Crystal, Space group, System, observed, Functional, Remark, Result
rhombohedral GaSb, "R-3m, no. 166", under uniaxial strain of -1% in the [0001] direction, "unstrained GaSb (ZnS type, F-43m): band gap = 0.7 eV (298 K)", HSE06 hybrid DFT, -, calculated Eg (direct) 0.821 eV
rhombohedral Sc4Al3N7, "R3m, no. 160", -, -, PET-OMat-S (machine-learned potential), -, Hill shear modulus 145.7 GPa; isotropic Young's modulus in the Voigt–Reuss–Hill (VRH) scheme 356.0 GPa; second-order elastic constant C11 429.6 GPa; second-order elastic constant C12 124.8 GPa; second-order elastic constant C13 83.93 GPa; second-order elastic constant C33 474.4 GPa
tetragonal MgYSn2, "P4/mmm, no. 123", +2.25% shear deformation between [001] and [110], -, PET-OMat-S (machine-learned potential), -, softest optical mode frequency at q = 0 (negative if unstable) 80.95 1/cm
tetragonal Ta2CrRu, "P4/mmm, no. 123", -, -, SevenNet-0 (machine-learned potential), -, softest optical mode frequency at q = 0 (negative if unstable) 96.12 1/cm
tetragonal CdZnGeS4, "I-4, no. 82", -, -, DFT (PBEsol), -, second-order elastic constant C13 30.27 GPa; second-order elastic constant C33 56.21 GPa; second-order elastic constant C44 32.21 GPa; Voigt-Reuss-Hill Poisson ratio ν_VRH 0.254; vL (polycrystal) 4.180 km/s; S-wave velocity of the polycrystalline material 2.400 km/s
monoclinic CoWMo6, "C2/m, no. 12", -, -, HSE06 hybrid DFT, not the ground state, volume 15 Å^3/atom
tetragonal AgCuCdPbSe4, "I-4, no. 82", -, -, DFT (PBEsol), -, volume 26 Å^3/atom
orthorhombic InAl2As3, "Imm2, no. 44", P = 2 GPa, -, SCAN, -, calculated Eg (direct) 1.671 eV
cubic ZrTe2, "Fd-3m, no. 227", keeping the TiTe2 lattice, -, MACE-MPA-0 (machine-learned potential), -, softest optical mode frequency at q = 0 (negative if unstable) 51.30 1/cm
monoclinic CuNiO2, "C2/m, no. 12", "(001) in-plane biaxial strain of +1%, no out-of-plane cell relaxation", -, r2SCAN meta-GGA, doubtful, magnetic moment per atom 0.2 μB per atom
orthorhombic ordered Sr2Zn0.5Cd0.5, "Cmmm, no. 65", -, -, r2SCAN meta-GGA, -, density 3.742 g cm⁻³; average nearest-neighbor distance 3.430 Å; a-axis lattice constant 5.690 Å; b-axis length 14.48 Å; unit-cell parameter c 5.691 Å; mean separation ⟨d⟩ between strontium and its 9 closest neighbors 3.739 Å
tetragonal B2PN, "P-4m2, no. 115", -, -, DFT (PBEsol), doubtful: the gap is so narrow that the bands may be inverted, effective mass of electrons 0.23 m_e